Calculated properties

Task: estimate the r2SCAN meta-GGA result for BiRh₄Y (F-43m).
Answer: Y 4d partial density of states at the Fermi level per eV per Y atom 0.13, Rh 4d partial density of states at the Fermi level per eV per Rh atom 0.56, Bi 6s partial density of states at the Fermi level per eV per Bi atom 0.035 and Bi 6p partial density of states at the Fermi level per eV per Bi atom 0.18

Q: What does r2SCAN meta-GGA give for BaPdPtZn (R3m)?
A: The Ba 5d partial density of states at the Fermi level per eV per Ba atom is 0.46, the Pd 4d partial density of states at the Fermi level per eV per Pd atom is 0.18, the Pt 5d partial density of states at the Fermi level per eV per Pt atom is 0.20 and the Zn 3d partial density of states at the Fermi level per eV per Zn atom is 0.013.

Task: estimate the r2SCAN+rVV10 result for IrBaSb₂ (R-3m).
Answer: Ba 5d partial density of states at the Fermi level per eV per Ba atom 0.31, Ir 5d partial density of states at the Fermi level per eV per Ir atom 0.23, Sb 5s partial density of states at the Fermi level per eV per Sb atom 0.014 and Sb 5p partial density of states at the Fermi level per eV per Sb atom 0.32

Task: estimate the r2SCAN meta-GGA result for La2RhIrGa4 (Amm2).
Answer: La 5d partial density of states at the Fermi level per eV per La atom 0.85, La 4f partial density of states at the Fermi level per eV per La atom 0.081, Rh 4d partial density of states at the Fermi level per eV per Rh atom 0.38, Ir 5d partial density of states at the Fermi level per eV per Ir atom 0.41, Ga 4s partial density of states at the Fermi level per eV per Ga atom 0.064 and Ga 4p partial density of states at the Fermi level per eV per Ga atom 0.43

Task: estimate the r2SCAN+rVV10 result for BiCu2Te2 (P63/mmc).
Answer: Bi 6s partial density of states at the Fermi level per eV per Bi atom 0.020, Bi 6p partial density of states at the Fermi level per eV per Bi atom 0.23, Cu 3d partial density of states at the Fermi level per eV per Cu atom 0.11, Te 5s partial density of states at the Fermi level per eV per Te atom 0.009 and Te 5p partial density of states at the Fermi level per eV per Te atom 0.48

Q: What does r2SCAN meta-GGA give for Ca2PtIn8 (P4/mmm)?
A: The Ca 3d partial density of states at the Fermi level per eV per Ca atom is 0.34, the Pt 5d partial density of states at the Fermi level per eV per Pt atom is 0.18, the In 5s partial density of states at the Fermi level per eV per In atom is 0.082 and the In 5p partial density of states at the Fermi level per eV per In atom is 0.28.

Q: What does r2SCAN meta-GGA give for SnAl₄Au₃Ca₂ (P-4m2)?
A: The Ca 3d partial density of states at the Fermi level per eV per Ca atom is 0.39, the Au 5d partial density of states at the Fermi level per eV per Au atom is 0.082, the Al 3p partial density of states at the Fermi level per eV per Al atom is 0.43, the Sn 5s partial density of states at the Fermi level per eV per Sn atom is 0.050 and the Sn 5p partial density of states at the Fermi level per eV per Sn atom is 0.25.

Q: What does r2SCAN meta-GGA give for Sn₂Hf₅ (Cmcm)?
A: The Hf 5d partial density of states at the Fermi level per eV per Hf atom is 0.68, the Sn 5s partial density of states at the Fermi level per eV per Sn atom is 0.007 and the Sn 5p partial density of states at the Fermi level per eV per Sn atom is 0.097.

Q: What does r2SCAN meta-GGA give for CaScPd2As2 (P63/mmc)?
A: The Ca 3d partial density of states at the Fermi level per eV per Ca atom is 0.14, the Sc 3d partial density of states at the Fermi level per eV per Sc atom is 0.29, the Pd 4d partial density of states at the Fermi level per eV per Pd atom is 0.25, the As 4s partial density of states at the Fermi level per eV per As atom is 0.014 and the As 4p partial density of states at the Fermi level per eV per As atom is 0.37.

Q: What does r2SCAN meta-GGA give for AuIrTi (Cmcm)?
A: The Ti 3d partial density of states at the Fermi level per eV per Ti atom is 0.52, the Ir 5d partial density of states at the Fermi level per eV per Ir atom is 0.20 and the Au 5d partial density of states at the Fermi level per eV per Au atom is 0.051.

Task: estimate the r2SCAN meta-GGA result for AuMg₄Y₅ (P4/mmm).
Answer: Y 4d partial density of states at the Fermi level per eV per Y atom 1.10 and Au 5d partial density of states at the Fermi level per eV per Au atom 0.078

Q: What does r2SCAN+rVV10 give for SnLa₄Te₂S (Imma)?
A: The La 5d partial density of states at the Fermi level per eV per La atom is 0.64, the La 4f partial density of states at the Fermi level per eV per La atom is 0.12, the Sn 5s partial density of states at the Fermi level per eV per Sn atom is 0.002, the Sn 5p partial density of states at the Fermi level per eV per Sn atom is 0.17, the Te 5s partial density of states at the Fermi level per eV per Te atom is 0.003 and the Te 5p partial density of states at the Fermi level per eV per Te atom is 0.072.

Q: What does r2SCAN meta-GGA give for Sn₂GaMgBa (I-4m2)?
A: The Ba 5d partial density of states at the Fermi level per eV per Ba atom is 0.48, the Ga 4s partial density of states at the Fermi level per eV per Ga atom is 0.17, the Ga 4p partial density of states at the Fermi level per eV per Ga atom is 0.41, the Sn 5s partial density of states at the Fermi level per eV per Sn atom is 0.12 and the Sn 5p partial density of states at the Fermi level per eV per Sn atom is 0.50.

Task: estimate the r2SCAN meta-GGA result for AlNi₅Si (P4/mmm).
Answer: Ni 3d partial density of states at the Fermi level per eV per Ni atom 0.75, Al 3p partial density of states at the Fermi level per eV per Al atom 0.12 and Si 3p partial density of states at the Fermi level per eV per Si atom 0.27

Task: estimate the r2SCAN meta-GGA result for L21 VCo₂Si.
Answer: Co 3d partial density of states at the Fermi level per eV per Co atom 0.27, V 3d partial density of states at the Fermi level per eV per V atom 1.97 and Si 3p partial density of states at the Fermi level per eV per Si atom 0.075

Q: What does r2SCAN meta-GGA give for AlZn₂Ag₅Ca₂ (P4/mbm)?
A: The Ca 3d partial density of states at the Fermi level per eV per Ca atom is 0.50, the Ag 4d partial density of states at the Fermi level per eV per Ag atom is 0.040, the Zn 3d partial density of states at the Fermi level per eV per Zn atom is 0.008 and the Al 3p partial density of states at the Fermi level per eV per Al atom is 0.42.

Q: What does r2SCAN meta-GGA give for Fe2TiSb (Fm-3m)?
A: The Fe 3d partial density of states at the Fermi level per eV per Fe atom is 0.38, the Ti 3d partial density of states at the Fermi level per eV per Ti atom is 0.16, the Sb 5s partial density of states at the Fermi level per eV per Sb atom is 0.008 and the Sb 5p partial density of states at the Fermi level per eV per Sb atom is 0.087.

Task: estimate the r2SCAN meta-GGA result for RuScAs (Ima2).
Answer: Sc 3d partial density of states at the Fermi level per eV per Sc atom 0.34, Ru 4d partial density of states at the Fermi level per eV per Ru atom 0.49, As 4s partial density of states at the Fermi level per eV per As atom 0.010 and As 4p partial density of states at the Fermi level per eV per As atom 0.11

Q: What does r2SCAN meta-GGA give for Bi₄Ni₃La₃ (I-43d)?
A: The La 5d partial density of states at the Fermi level per eV per La atom is 0.66, the La 4f partial density of states at the Fermi level per eV per La atom is 0.12, the Ni 3d partial density of states at the Fermi level per eV per Ni atom is 1.14, the Bi 6s partial density of states at the Fermi level per eV per Bi atom is 0.021 and the Bi 6p partial density of states at the Fermi level per eV per Bi atom is 0.76.

Q: What does r2SCAN meta-GGA give for Ti3Pt2In3 (P-62m)?
A: The Ti 3d partial density of states at the Fermi level per eV per Ti atom is 0.53, the Pt 5d partial density of states at the Fermi level per eV per Pt atom is 0.26, the In 5s partial density of states at the Fermi level per eV per In atom is 0.030 and the In 5p partial density of states at the Fermi level per eV per In atom is 0.091.

Q: What does r2SCAN meta-GGA give for Cu₅Sc₆Si (Cmmm)?
A: The Sc 3d partial density of states at the Fermi level per eV per Sc atom is 0.77, the Cu 3d partial density of states at the Fermi level per eV per Cu atom is 0.10 and the Si 3p partial density of states at the Fermi level per eV per Si atom is 0.19.

Q: What does r2SCAN+U give for Pu4Cl5F4 (I4/m)?
A: The Pu 6d partial density of states at the Fermi level per eV per Pu atom is 0.095, the Pu 5f partial density of states at the Fermi level per eV per Pu atom is 2.61, the Cl 3p partial density of states at the Fermi level per eV per Cl atom is 0.026 and the F 2p partial density of states at the Fermi level per eV per F atom is 0.025.

Task: estimate the r2SCAN meta-GGA result for Ba2Pd4AgGa3 (P-4m2).
Answer: Ba 5d partial density of states at the Fermi level per eV per Ba atom 0.46, Pd 4d partial density of states at the Fermi level per eV per Pd atom 0.21, Ag 4d partial density of states at the Fermi level per eV per Ag atom 0.045, Ga 4s partial density of states at the Fermi level per eV per Ga atom 0.074 and Ga 4p partial density of states at the Fermi level per eV per Ga atom 0.66

Q: What does r2SCAN meta-GGA give for Zn₂AgMg₅ (I4/mcm)?
A: The Ag 4d partial density of states at the Fermi level per eV per Ag atom is 0.019 and the Zn 3d partial density of states at the Fermi level per eV per Zn atom is 0.004.

Q: What does r2SCAN meta-GGA give for AgZnAl6 (Amm2)?
A: The Ag 4d partial density of states at the Fermi level per eV per Ag atom is 0.083, the Zn 3d partial density of states at the Fermi level per eV per Zn atom is 0.016 and the Al 3p partial density of states at the Fermi level per eV per Al atom is 0.28.

Task: estimate the r2SCAN meta-GGA result for Pt₉Sc₂Y (P4/mmm).
Answer: Y 4d partial density of states at the Fermi level per eV per Y atom 0.26, Sc 3d partial density of states at the Fermi level per eV per Sc atom 0.26 and Pt 5d partial density of states at the Fermi level per eV per Pt atom 0.77

Task: estimate the r2SCAN meta-GGA result for Ag12Au3Ga (P4/mmm).
Answer: Ag 4d partial density of states at the Fermi level per eV per Ag atom 0.046, Au 5d partial density of states at the Fermi level per eV per Au atom 0.064, Ga 4s partial density of states at the Fermi level per eV per Ga atom 0.10 and Ga 4p partial density of states at the Fermi level per eV per Ga atom 0.53

Task: estimate the r2SCAN meta-GGA result for La2RhSi (Amm2).
Answer: La 5d partial density of states at the Fermi level per eV per La atom 1.12, La 4f partial density of states at the Fermi level per eV per La atom 0.12, Rh 4d partial density of states at the Fermi level per eV per Rh atom 0.52 and Si 3p partial density of states at the Fermi level per eV per Si atom 0.50

Q: What does r2SCAN meta-GGA give for Zr₈O₃N₂ (C2/m)?
A: The Zr 4d partial density of states at the Fermi level per eV per Zr atom is 0.41, the O 2p partial density of states at the Fermi level per eV per O atom is 0.047 and the N 2p partial density of states at the Fermi level per eV per N atom is 0.070.

Task: estimate the r2SCAN+rVV10 result for AgVTe4 (C2/m).
Answer: Ag 4d partial density of states at the Fermi level per eV per Ag atom 0.025, V 3d partial density of states at the Fermi level per eV per V atom 0.33, Te 5s partial density of states at the Fermi level per eV per Te atom 0.007 and Te 5p partial density of states at the Fermi level per eV per Te atom 0.20

Q: What does r2SCAN meta-GGA give for Os₂Ca₂Ge₂C (C2/m)?
A: The Ca 3d partial density of states at the Fermi level per eV per Ca atom is 0.23, the Os 5d partial density of states at the Fermi level per eV per Os atom is 0.52, the Ge 4s partial density of states at the Fermi level per eV per Ge atom is 0.038, the Ge 4p partial density of states at the Fermi level per eV per Ge atom is 0.19 and the C 2p partial density of states at the Fermi level per eV per C atom is 0.12.

Task: estimate the r2SCAN meta-GGA result for Pa₂O₂Se (P-3m1).
Answer: Pa 6d partial density of states at the Fermi level per eV per Pa atom 0.19, Pa 5f partial density of states at the Fermi level per eV per Pa atom 1.50, O 2p partial density of states at the Fermi level per eV per O atom 0.016 and Se 4p partial density of states at the Fermi level per eV per Se atom 0.031